r2SCAN+D3(BJ) gives TiMoS3Se in #156 (+0.75% strain applied along the [11-20] axis) a mean transverse strain of -0.175 %.
r2SCAN predicts that TaTe4 in #124 (-0.8% strain applied along the [001] axis) has a mean transverse strain of 0.079 %.